Calculated properties

We ran r2SCAN+rVV10 on pseudomorphic vanadium on platinum (100) and found that its biaxial misfit strain (positive if stretched) (against its own bcc (100)) is -6.7 %.
When a defect pair of a lattice vacancy and a substitutional germanium impurity in Si-I (total magnetic moment 0 μB for q = 0 and 1 μB for q = -1, metastable configuration at q = -1) is calculated with hybrid DFT (HSE06) (remark: the spin is unsure; such energies were too low in their lab check), the vertical emission energy if radiative (electron capture at charge 0) is 0.19 eV, the vertical photoionization energy (electron release from charge -1) is 0.58 eV, the vertical emission energy if radiative (hole capture at charge -1) is 0.56 eV and the vertical photoionization energy (hole release from charge 0) is 0.95 eV.
When a capacitor stack at 0 V (film: wurtzite Al0.67Sc0.33N (0001), both electrodes: N-terminated WN (0001)) (8 cation planes thick, ordered alloy with zigzag chains of the rarer cation, NiAs-type WN strained to fit the film, abrupt single-domain model, planes counted from the interface that the polarization points away from) is calculated with r2SCAN+rVV10 (remark: not checked against measurements; an electrode reconstructed), the out-of-plane polar cation-anion offset in cation plane 7 is 0.51 Å and the out-of-plane polar cation-anion offset in cation plane 8 is 0.58 Å.
We ran r2SCAN+rVV10//rev-vdW-DF2 on the elementary step RuH(PF2)2* + * → Ru(PF2)2* + H* on Ru(0001) (remark: this method puts whole depositions too far uphill) and found that its reaction energy (each species adsorbed separately) is -0.22 eV.
We ran r2SCAN+rVV10 on Se-substitutional Bi in freestanding ML 2H-MoSe2 and found that its most stable charge with Fermi level in mid gap is -1 e.
We ran LAK ΔSCF on r2SCAN geometries on a Ga atom (neighbours O at 1.80, 1.88 and 1.89 Å; H at 1.61 Å; nearest metal Zn at 2.88 Å; 1.61 Å from the defect) at an O vacancy holding one H (charge +1; as H on metal; the missing O was bonded to 1 In and 2 Ga; nearest metals Ga at 1.8 Å, Ga at 2.0 Å, In at 2.5 Å, In at 3.2 Å and Zn at 3.2 Å) in amorphous InGaZnO4 quenched at 270 K/ps (remark: not checked against measurements; a learned potential made the glass; includes a lasting rearrangement of the glass; without the cell's charged background, about 0.2 eV higher per unit of positive charge) and found that its core-level Ga 2p binding-energy shift (relative to its element's mean in the defect-free film) is 0.70 eV.
We ran RPBE ΔSCF on r2SCAN+rVV10 geometries on a C atom (bonded to 2 H and C, and to 2 Mo of the surface) of intact adsorbed C2H4 on Mo(110), with half a layer of O in threefold hollows (2×1) (coverage 0.89 per nm²) (remark: not checked against measurements; a bond of the surface opens) and found that its core-level C 1s binding-energy shift (relative to C bonded to 2 H and C in gaseous C2H4, after adding the adsorbate-free surface's work function) is -2.10 eV.
When Ru on Zr's site in Al3Zr (I4/mmm) (D023 structure) is calculated with LAK + defect scattering theory (remark: not checked against measurements), the residual resistivity in the dilute limit (averaged over directions) is 61.5 μΩ cm per at.%.
We ran transition-state theory on RPBE with r2SCAN+rVV10's prefactor on an isolated Ru adatom on W(110) whose top layer contains Ga at a fraction of 1/4 (remark: not checked against measurements; the added element's arrangement is assumed) and found that its rate per path of hopping in the easiest direction (25 °C) is 2.3e-08 s⁻¹, its rate per path of hopping in the easiest direction (100 °C) is 0.00023 s⁻¹, its rate per path of hopping in the easiest direction (250 °C) is 7.9 s⁻¹ and its rate per path of hopping in the easiest direction (400 °C) is 2600 s⁻¹.
We ran r2SCAN+rVV10 on HCl adsorbed on bare Pd(111) (coverage 0.95 per nm², reacted: split into Cl (on Pd) and H (on Pd), 1 Cl-H bond opened) and found that its net Bader charge on the adsorbate's original atoms is -0.50 e and its work function change on adsorption is 0.09 eV.
When C (Fd-3m) (under uniaxial tension along [100], all other stress components relaxed) is calculated with DFT (r2SCAN), the true tensile stress (at 1% tensile strain) is 10.8 GPa, the true tensile stress (at 2.5% tensile strain) is 26.7 GPa, the true tensile stress (at 5% tensile strain) is 52.1 GPa, the true tensile stress (at 7.5% tensile strain) is 76.0 GPa, the true tensile stress (at 10% tensile strain) is 98.2 GPa and the true tensile stress (at 12.5% tensile strain) is 118.7 GPa.
We ran RPBE on rescaled r2SCAN geometries on a free-standing 0.47 nm diameter [010] nanowire of Ni2Si (Pnma) (6 atoms per repeat, as Ni4Si2) (remark: this method missed its lab check on elements' work functions) and found that its work function is 4.10 eV.
We ran PW6B95-D3(BJ)//ωB97X-D3(BJ) on the gas-phase oxidative addition PtCl2(CO)2 + SiH4 → PtH(SiH3)Cl2(CO)2 (remark: the same calculation in ωB97M-V missed its lab check on activation energies) and found that its activation enthalpy at 298 K (from separated reactants, singlet path) is 91.2 kJ/mol.
When the reaction [CH3O]* + Ru(EtCp)(dmpd) → dmpd* + [CH3O]Ru(EtCp) (Ru(EtCp)(dmpd) = (2,4-dimethylpentadienyl)(ethylcyclopentadienyl)ruthenium) at a full inhibitor layer of trimethoxy(propyl)silane (bound by Si(nPr)(OMe)3 → SiC5H13O2* + CH3O*; 1.7 per nm²) on bare TiN(100) surface (cell footprint 1.78 nm², gas pressure set to 10 Pa) is calculated with transition-state theory on rev-vdW-DF2//r2SCAN+rVV10 (remark: not checked against measurements; from a constrained structure, not a true saddle; its electronic state is in doubt; the final products' energy is unknown; with estimated vibrations), the log10 of the net rate per site in s⁻¹, ignoring competing reactions (150 °C) is -58.5, the log10 of the net rate per site in s⁻¹, ignoring competing reactions (250 °C) is -47.6 and the log10 of the net rate per site in s⁻¹, ignoring competing reactions (350 °C) is -40.2.
When Hf0.5Zr0.5O2 (polar orthorhombic Pca2₁) doped with Yb on 18.8% of the cation sublattice and charge-balanced by vacancies on 4.69% of O sites (σ = 0, Hf13Zr13Yb6O61 SQS (one configuration), monodomain, direction 1 = longest axis, direction 3 = +P defined from the fluorite structure) is calculated with DFT (r2SCAN) (remark: not checked against measurements; the polar phase is strongly distorted), the piezoelectric constant e33 is -0.35 C/m², the piezoelectric constant e31 is -0.06 C/m², the piezoelectric constant e32 is -0.64 C/m², the piezoelectric constant e15 is 0.19 C/m² and the piezoelectric constant e24 is 0.76 C/m².
We ran rev-vdW-DF2 on r2SCAN+rVV10 geometries on single Mn adatom on a free-standing pristine 1T-PtSe2 monolayer (remark: the same calculation in r2SCAN+rVV10 missed its lab check; may not be converged) and found that its binding energy (at its deepest site, against the free atom, positive if bound) is 2.45 eV and its energy relative to the free atom (at the transition state for passing through) is -1.19 eV.
We ran transition-state theory on PBEsol with r2SCAN+rVV10's prefactor on an isolated Co adatom on Cu(100) whose top layer contains Si at a fraction of 1/4 (remark: not checked against measurements; the adatom is metastable, as it's lower once it enters or rearranges the surface; the added element's arrangement is assumed) and found that its rate per path of hopping in the easiest direction (25 °C) is 8.5e-11 s⁻¹, its rate per path of hopping in the easiest direction (100 °C) is 3.2e-06 s⁻¹, its rate per path of hopping in the easiest direction (250 °C) is 0.53 s⁻¹ and its rate per path of hopping in the easiest direction (400 °C) is 410 s⁻¹.
As measured, VSi2 (P6222) has a work function of 3.2 eV (298 K). When the (10-12) surface of VSi2 (P6222) (outer planes as cut: Si/VSi/V/VSi at depths of 0.0/0.4/0.8/1.2 Å) is calculated with r2SCAN+rVV10//rev-vdW-DF2 (remark: not checked against measurements), the work function is 4.47 eV.
When the second intermediate in the aqueous cleavage of the Si-O bond of Si(NH2)3-OSiH3 (a cluster model of silicon oxynitride) by HF with H3O⁺ (3 further explicit waters, etchant at 1 mol/L, its parts already together, associative path; at this point: adduct) is calculated with ωB97M-V/SMD//B3LYP-D4, the Si-O Wiberg bond order (bond to the leaving group) is 0.70, the intrinsic atomic orbital charge on the central Si is 1.86 e, the intrinsic atomic orbital charge on the leaving O is -1.02 e and the Si-F Wiberg bond order (new bond) is 0.59.
We ran RPBE//rev-vdW-DF2 on Ir(211) with adsorbed cyclo-C(CH2CH3)(O)CHCHCHCH (remark: the same calculation in rev-vdW-DF2 missed its lab check) and found that its formation energy (against CH4(g), H2O(g) and H2(g)) is 7.42 eV.
When the reaction Hf(NH3)* + NH3(g) → Hf(NH3)2* at a top Hf atom (originally bonded to 6 F) on amorphous HfF4 (1.39 nm² cell) is calculated with RPBE//r2SCAN+rVV10 (remark: not checked against measurements; one site of one small amorphous model), the reaction energy of the ligand's uptake is -0.41 eV.
When 4H-SiC(0001), with one H on each top Si atom, after adsorbing 6.1 HCl per nm² (A = 0.98 nm² per surface cell) is calculated with r2SCAN+rVV10 (remark: a rebuilt layer, which a real surface needn't reach; on the hexagonally stacked one of this polytype's two terraces), the mean Bader charge before the modification (surface Si bonded to 1 Cl of the added atoms) is 2.87 e, the mean Bader charge after the modification (surface Si bonded to 1 Cl of the added atoms) is 2.94 e, the mean length of the intact back bonds to C before the modification (surface Si bonded to 1 Cl of the added atoms) is 1.879 Å and the mean length of the intact back bonds to C after the modification (surface Si bonded to 1 Cl of the added atoms) is 1.859 Å.
When gaseous CoCl2(PH3)⁺ (quintet, cation of: dichloro(phosphine)cobalt) is calculated with ωB97X-D3(BJ) (remark: a ground state's spin is unsure), the zero-point energy is 0.817 eV and the highest harmonic wavenumber is 2563 cm-1.
When a hexagonal wurtzite Al0.75Sc0.25N(0001) slab between the Ta-terminated (111) surfaces of two TaN electrodes shorted together (abrupt single-domain model, film of 8 cation layers, zigzag-chain ordering of the minority cation, NaCl-type TaN coherently strained to the film, at the interface where P points from the electrode into the film) is calculated with r2SCAN+rVV10 (remark: not checked against measurements; an electrode reconstructed), the areal density of contacts from the film's N to the electrode's Ta is 11.1 per nm², the shortest length of contacts from the film's N to the electrode's Ta is 2.04 Å, the mean length of contacts from the film's N to the electrode's Ta is 2.07 Å, the areal density of contacts from the film's Al to the electrode's Ta is 25.1 per nm², the shortest length of contacts from the film's Al to the electrode's Ta is 3.03 Å and the mean length of contacts from the film's Al to the electrode's Ta is 3.22 Å.
When a Si atom (bonded to 1 N at 1.83 Å and 3 Si at 2.36 to 2.45 Å; bonded to the added N; 1.9 Å into the Si from the interface) at a Si dangling bond (backed by three Si, a model of the Pb1 centre) with N in place of the Si (charge 0; 1.2 Å into the Si from the interface) in a stack of SiO2 film on the Si(001) substrate is calculated with HSE06 ΔSCF (remark: atoms' shifts narrowly missed their lab check; one small model of the interface; the frozen core made Si's shifts 12% too large in test molecules), the core-level Si 2p binding-energy shift (relative to the same atom without the defect) is 0.99 eV.
When antipolar orthorhombic (Pbca) Hf0.5Zr0.5O2 (clamped to the polar phase's (111) plane at +2% biaxial strain, in its own lowest orientation, one quasi-random Hf16Zr16O64 cell) is calculated with HSE06 on r2SCAN+rVV10 geometries (remark: not checked against measurements), the energy relative to the polar Pca21 film is 1.1 meV per formula unit.
When the reaction Ru(tmm)(CO)3 → Ru(tmm)(CO)2* + CO (Ru(tmm)(CO)3 = tricarbonyl(trimethylenemethane)ruthenium) at a full inhibitor layer of trichloro(propyl)silane (bound by Si(nPr)Cl3 + H* → SiC3H7Cl2* + HCl; 2.6 per nm²) on amorphous Si3N4 with 4.3 NH2 and 4.3 NH per nm² (1.16 nm² cell) is calculated with rev-vdW-DF2//r2SCAN+rVV10 (remark: not checked against measurements; a higher saddle may lie on the way; from a constrained structure, not a true saddle; its edge-sharing tetrahedra may be unusually reactive; one patch of a glass that a learned potential made; the slab has a lower form), the transition-state energy (relative to the separated reactants) is 2.02 eV, the activation barrier (from the adsorbed state) is 2.57 eV and the shift of the transition-state energy by the inhibitor (inhibited less uninhibited surface, each at its best site) is 1.03 eV.
When copper-site cobalt in cuprite (Cu2O) is calculated with r2SCAN with HSE06 band edges (remark: such peaks were too low in GaN; this method missed its lab check on levels), the emission peak if radiative (electron capture at charge +1) is 1.18 eV.
When the gas-phase reaction SiMe3F → SiMe2F + Me is calculated with a collision-limit estimate on ωB97M-V//PBE0-D3(BJ) (remark: not checked against measurements), the log10 of an upper bound on the high-pressure rate constant in s⁻¹ (200 °C) is -25.8, the log10 of an upper bound on the high-pressure rate constant in s⁻¹ (300 °C) is -18.0 and the log10 of an upper bound on the high-pressure rate constant in s⁻¹ (400 °C) is -12.5.
We ran RPBE on rescaled r2SCAN geometries on a free-standing 0.61 nm thick (110) film of AlNi (Pm-3m) (slab of 3 atomic layers, ordered O adlayer (8.6 atoms/nm²) on the top surface, 300 K, transport along [001]) (remark: not checked against measurements) and found that its ballistic conductance per width is 6.44 G₀/nm, its ballistic conductance per cross-sectional area is 0.807 ×10¹⁵ S/m², its ratio to the bulk's ballistic conductance per area is 0.836, its ratio to the bulk's conductivity (at the same constant relaxation time) is 0.522 and its ratio to the clean film's ballistic conductance (along the same crystal direction) is 0.698.
We ran RPBE//rev-vdW-DF2 on the reaction P2* → 2 P* on Si-terminated tetragonal MoSi2(112) (remark: the surface itself rearranges) and found that its activation barrier from the adsorbed reactant is 0.40 eV.
When gaseous PH2Cl (name: chlorophosphine) is calculated with ωB97M-V//ωB97X-D3(BJ), the P 3p share of the orbital emptied by vertical ionization is 45 %, the Cl 3p share of the orbital emptied by vertical ionization is 34 %, the P 3s share of the orbital emptied by vertical ionization is 12 %, the H 1s share of the orbital emptied by vertical ionization is 7 % and the root-mean-square radius of the orbital emptied by vertical ionization is 1.7 Å.